DFT results

one H2O molecule on free-standing graphene with a four-atom hole (one C and its three neighbours)
functional: RPBE-D3(0) on r2SCAN+rVV10 geometries
remark: r2SCAN+rVV10 missed its lab check on the few such cases measured; assumes that the spin changes freely; partly strain, at r2SCAN+rVV10's lattice constant
energy difference between the permeation transition state and the physisorbed state: 3.67 eV